Computed values

When an In atom (bonded to 5 O; 3.33 Å from the defect) at an O vacancy (charge 0; the missing O was bonded to 1 In and 2 Ga; nearest metals Ga at 1.7 Å, In at 1.9 Å, Ga at 2.4 Å, In at 3.3 Å and Ga at 3.4 Å) in a-InGaZnO4 (cooling rate 3 K/ps) is calculated with LAK on r2SCAN geometries (remark: such values missed their lab check, which had only other elements; a learned potential made the glass; the sign means little, as η is near 1), the quadrupole coupling constant C_Q of ¹¹⁵In is -269 MHz.
When an In atom (bonded to 5 O at 2.07 to 2.24 Å) in amorphous InGaZnO_x (In/Ga/Zn molar ratio 1/1/2) (defect-free quenched configuration #3) is calculated with HSE06 on r2SCAN geometries (remark: such values missed their lab check, which had only other elements; a learned potential made the glass), the quadrupole coupling constant C_Q of ¹¹⁵In is -230 MHz.
We ran LAK on r2SCAN geometries on an In atom (bonded to 6 O; to 5 O without the defect; 3.63 Å from the defect) at interstitial H (charge -1; as H on metal; nearest metals In at 1.8 Å, In at 2.5 Å, In at 2.9 Å, Zn at 3.3 Å and Zn at 3.5 Å) in amorphous InGaZnO_x (In/Ga/Zn molar ratio 4/1/1) (remark: such values missed their lab check, which had only other elements; a learned potential made the glass; usually not the lowest form at this charge; includes a lasting rearrangement of the glass) and found that its quadrupole coupling constant C_Q of ¹¹⁵In is -189 MHz.
When an In atom (bonded to 5 O; to 6 O without the defect; 2.54 Å from the defect) at an O vacancy (charge 0; the missing O was bonded to 4 In; nearest metals In at 1.6 Å, In at 1.8 Å, In at 2.2 Å, In at 2.5 Å and In at 3.6 Å) in amorphous In2O3 is calculated with LAK on r2SCAN geometries (remark: such values missed their lab check, which had only other elements; a learned potential made the glass), the quadrupole coupling constant C_Q of ¹¹⁵In is 236 MHz.
When an In atom (bonded to 5 O and 1 H; to 6 O without the defect; 2.05 Å from the defect) at an O vacancy holding one H (charge +1; as H on metal; the missing O was bonded to 3 In and 1 Ga; nearest metals Ga at 1.8 Å, In at 2.3 Å, In at 2.4 Å, Ga at 3.2 Å and In at 3.3 Å) in amorphous In-Ga mixed oxide with a molar In-to-Ga ratio of 1:1 is calculated with r²SCAN (remark: such values missed their lab check, which had only other elements; a learned potential made the glass), the quadrupole coupling constant C_Q of ¹¹⁵In is -167 MHz and the quadrupolar asymmetry parameter η_Q is 0.42.
When an In atom (bonded to 5 O; to 6 O without the defect; 3.87 Å from the defect) at an O vacancy (charge 0; the missing O was bonded to 3 In; nearest metals In at 1.7 Å, In at 2.0 Å, In at 2.6 Å, Zn at 3.3 Å and In at 3.6 Å) in amorphous In-Ga-Zn oxide (In:Ga:Zn = 3:1:1) is calculated with r²SCAN (remark: such values missed their lab check, which had only other elements; a learned potential made the glass), the quadrupole coupling constant C_Q of ¹¹⁵In is -349 MHz and the quadrupolar asymmetry parameter η_Q is 0.49.
When an In atom (bonded to 6 O; 3.17 Å from the defect) at interstitial H (charge -1; as a hydroxyl; nearest metals In at 2.6 Å, In at 2.7 Å, In at 2.8 Å, In at 2.9 Å and In at 2.9 Å) in amorphous In-Zn mixed oxide with a molar In-to-Zn ratio of 5:1 is calculated with LAK on r2SCAN geometries (remark: such values missed their lab check, which had only other elements; a learned potential made the glass; it may ionize in a larger cell; metals trap two of the electrons, and in HSE06 such forms are almost never as stable as charge +1; includes a lasting rearrangement of the glass), the quadrupole coupling constant C_Q of ¹¹⁵In is -238 MHz.
When an In atom (with a share of the trapped electrons; neighbours O at 2.11, 2.13, 2.23, 2.31 and 2.38 Å; nearest metal Ga at 2.78 Å; 1.95 Å from the defect) at an O vacancy (charge 0; the missing O was bonded to 2 In and 1 Ga; nearest metals Ga at 1.6 Å, In at 2.0 Å, In at 2.6 Å, In at 2.9 Å and In at 3.7 Å) in amorphous In-Ga oxide (In:Ga = 3:1) is calculated with HSE06 on r2SCAN geometries (remark: such values missed their lab check, which had only other elements; a learned potential made the glass), the quadrupole coupling constant C_Q of ¹¹⁵In is 278 MHz and the quadrupolar asymmetry parameter η_Q is 0.53.
When an In atom (bonded to 5 O at 2.04 to 2.33 Å) in amorphous InGaZnO_x (In/Ga/Zn molar ratio 3/1/2) (defect-free quenched configuration #2) is calculated with LAK on r2SCAN geometries (remark: such values missed their lab check, which had only other elements; a learned potential made the glass; the sign means little, as η is near 1), the quadrupole coupling constant C_Q of ¹¹⁵In is -110 MHz.
We ran r²SCAN on an In atom (neighbours O at 2.12, 2.16, 2.19 and 2.32 Å; H at 1.82 Å; nearest metal Zn at 3.06 Å; 1.82 Å from the defect) at an O vacancy holding one H (charge +1; as H on metal; the missing O was bonded to 3 In; nearest metals In at 2.1 Å, In at 2.2 Å, In at 2.9 Å, In at 3.5 Å and Zn at 3.6 Å) in amorphous In-Zn mixed oxide with a molar In-to-Zn ratio of 1:5 (remark: such values missed their lab check, which had only other elements; a learned potential made the glass) and found that its quadrupole coupling constant C_Q of ¹¹⁵In is 288 MHz and its quadrupolar asymmetry parameter η_Q is 0.68.
We ran r²SCAN on an In atom (with a share of the trapped electrons; neighbours O at 2.11, 2.24, 2.30 and 2.32 Å; nearest metal Zn at 2.89 Å; 1.76 Å from the defect) at an O vacancy (charge 0; the missing O was bonded to 1 In, 1 Ga and 1 Zn; nearest metals Ga at 1.7 Å, In at 1.8 Å, Zn at 2.5 Å, Zn at 3.3 Å and Zn at 3.5 Å) in amorphous InGaZnO_x (In/Ga/Zn molar ratio 1/3/6) (remark: such values missed their lab check, which had only other elements; a learned potential made the glass) and found that its quadrupole coupling constant C_Q of ¹¹⁵In is -232 MHz and its quadrupolar asymmetry parameter η_Q is 0.21.
We ran r²SCAN on an In atom (bonded to 6 O; to 5 O without the defect; 2.71 Å from the defect) at an O vacancy holding two H (charge +2; as one H on metal and a hydroxyl; the missing O was bonded to 3 In and 1 Zn; nearest metals In at 2.0 Å, In at 2.5 Å, In at 2.6 Å, Zn at 2.6 Å and In at 3.6 Å) in amorphous InGaZnO_x (In/Ga/Zn molar ratio 5/1/3) (remark: such values missed their lab check, which had only other elements; a learned potential made the glass) and found that its quadrupole coupling constant C_Q of ¹¹⁵In is 79 MHz and its quadrupolar asymmetry parameter η_Q is 0.48.
We ran r²SCAN on an In atom (neighbours O at 2.06, 2.06, 2.08 and 2.10 Å; nearest metal Ga at 3.09 Å; 3.54 Å from the defect) at an O vacancy (charge +2; the missing O was bonded to 4 In; nearest metals In at 2.0 Å, In at 2.2 Å, In at 2.5 Å, Ga at 3.2 Å and In at 3.5 Å) in amorphous In-Ga mixed oxide with a molar In-to-Ga ratio of 1:2 (remark: such values missed their lab check, which had only other elements; a learned potential made the glass; includes a lasting rearrangement of the glass; the sign means little, as η is near 1) and found that its quadrupole coupling constant C_Q of ¹¹⁵In is 189 MHz and its quadrupolar asymmetry parameter η_Q is 0.96.
When an In atom (bonded to 6 O; 3.97 Å from the defect) at an O vacancy holding one H (charge -1; as H on metal; the missing O was bonded to 2 In, 1 Ga and 1 Zn; nearest metals In at 1.5 Å, In at 1.8 Å, In at 2.6 Å, In at 2.8 Å and Ga at 3.4 Å) in amorphous InGaZnO_x (In/Ga/Zn molar ratio 2/3/1) is calculated with LAK on r2SCAN geometries (remark: such values missed their lab check, which had only other elements; a learned potential made the glass; metals trap two of the electrons, and in HSE06 such forms are almost never as stable as charge +1), the quadrupole coupling constant C_Q of ¹¹⁵In is 234 MHz.
When an In atom (bonded to 5 O and 1 H; to 5 O without the defect; 1.91 Å from the defect) at interstitial H (charge -1; as H on metal; nearest metals Zn at 1.7 Å, In at 1.9 Å, Zn at 2.5 Å, In at 2.9 Å and Zn at 3.2 Å) in amorphous InGaZnO_x (In/Ga/Zn molar ratio 1/1/4) is calculated with HSE06 on r2SCAN geometries (remark: such values missed their lab check, which had only other elements; a learned potential made the glass; usually not the lowest form at this charge), the quadrupole coupling constant C_Q of ¹¹⁵In is 162 MHz.
When an In atom (bonded to 5 O; to 6 O without the defect; 2.49 Å from the defect) at an O vacancy (charge +2; the missing O was bonded to 1 In and 3 Zn; nearest metals Zn at 2.3 Å, Zn at 2.3 Å, Zn at 2.5 Å, In at 2.5 Å and Zn at 3.0 Å) in amorphous In-Zn mixed oxide with a molar In-to-Zn ratio of 1:1 is calculated with r²SCAN (remark: such values missed their lab check, which had only other elements; a learned potential made the glass), the quadrupole coupling constant C_Q of ¹¹⁵In is -164 MHz and the quadrupolar asymmetry parameter η_Q is 0.68.